DFT results

Formula & Space group & System & Theory & Volume [Å³/atom] \\
\hline
ordered Sn$_{0.4}$Ge$_{0.6}$ & Cm & +2.25% biaxial strain in the (001) plane & PBEsol & 28.1 \\
InAl5 & C2/m & - & SevenNet-l3i5 (machine-learned potential) & 18.5 \\